Simulation summary

According to DFT-PBE, Mg3ZnS3Te (Amm2) has a density of 3.037 g cm⁻³, an average nearest-neighbour interatomic distance of 2.457 Å, a lattice constant a of 4.142 Å, a lattice constant b of 8.238 Å, a c-axis lattice parameter of 11.60 Å and a mean Zn–neighbor distance (4 nearest neighbors) of 2.495 Å. At the HSE06@PBE level, LaYNb2O8 (C2) shows a theoretical Eg of 5.54 eV. At the PBE+D3 level, a 2D form of 1T-SnS2 (1 layer) shows a theoretical Eg^dir of 1.811 eV. In the lab, bulk SnS2 (CdI2 type, P-3m1) shows a smallest direct gap of 2.88 eV (single crystal, forbidden direct transitions, optical absorption). At the PET-OMat-S (machine-learned potential) level, CoCu (C2/m) shows a K0 of 168 GPa. According to AM05, the (100) surface of MgZnO2 (C2/m) (12.9 Å film) has an EA of 2.64 eV. At the PET-OMat-S (machine-learned potential) level, BiAs3Sb4Se6Te6 (Pm) (remark: doubtful: it includes the strain energy of another functional's geometry) shows an energy of mixing ΔE_mix (reference states: Bi2Sb2Se3Te3 and As2Sb2Se3Te3, both in space group Cm) of 12.56 meV/atom. According to PBE+D4, BiSb3Te6 (Cm) (remark: doubtful: the average over energy may be far from the value at the Fermi level itself, and can even change the other way) has a mean density of states in a window of roughly ±0.4 eV centred on EF of 0.185 states/eV per atom. At the revPBE level, Au at the Zn position in hexagonal ZnS (5.56% Au) (remark: doubtful: the moment doesn't fit the electron count, so bands are partly filled on this k-mesh) shows a theoretical maximum gap around the Fermi energy of 2.217 eV and a theoretical HOMO-LUMO gap of 0.000 eV. Measurements on undoped ZnS (2H, P63mc) find a band gap of 3.91 eV (2 K, gap at Gamma). According to Stillinger-Weber (force field), Cd6Te5Se (Cm) has a volume of 32.9 Å^3/atom. According to HSE06@PBE, a (100)-oriented HInO2 surface (Pmn21) (6.6 Å film) has an EA of 4.66 eV. At the rev-vdW-DF2 level, a (001)-oriented cubic ZrN surface (6.8 Å film) (remark: doubtful: it includes the strain energy of another functional's geometry) shows an E_surf of 1.71 J/m^2. According to DFT-PBEsol, Ti2VMoN2 (Imm2) has a volume of 11.7 Å^3/atom.